Simulation summary

| Compound | Space group | System | Functional | Remark | Result |
|---|---|---|---|---|---|
| ScI2(01-12) | P-3m1, No. 164 | - | r2SCAN+D4 | perhaps lowered by a distortion | surface energy 0.1 J/m2 |
| YNa10Sb9Te20 | C2/c, No. 15 | - | r²SCAN | - | volume 32 Å³/atom |
| GaAc2LaN3 | P2_1, No. 4 | - | r²SCAN | - | bulk modulus 100 GPa |
| Al6Co2BeO12 | P-3m1, No. 164 | - | r2SCAN+U | - | net magnetic moment 0.0 μB/atom |
| K9Sb3H5F | P4mm, No. 99 | - | r2SCAN+rVV10 | - | calculated band gap 1.5 eV |
| high-pressure delta-V2O5(111) | - | on: anion | r2SCAN+U | - | adsorption energy of H on an anion -1.25 eV |
| NaCaBiWO6 | R3 | (01-12) surface | r²SCAN | perhaps lowered by a distortion | surface energy 0.7 J/m2 |
| Zr2GeSiSe2 | P-4m2, No. 115 | - | PBEsol | - | shear modulus 81 GPa; Young's modulus 199 GPa |
| Sc8SbO32As7 | I-42m, No. 121 | - | r²SCAN | - | volume 12 Å³/atom |
| MoPt2-type Pt2W(031) | - | - | PBEsol | - | work function 5.3 eV |
| Ge3Se5F2(010) | C222_1, No. 20 | - | HSE06, as a correction to r2SCAN+rVV10 | - | ionisation energy by HSE06 at the most stable face 7.82 eV; electron affinity by HSE06 5.22 eV |
| CrSi2N4(0001) | R3m, No. 160 | - | r²SCAN | - | surface energy 0.0 J/m2 |